Simulation summary

CoCrS2Br2, isolated sheet, +1% equibiaxial in-plane strain
functional: revPBE
total magnetic moment per atom: 0.50 μB per atom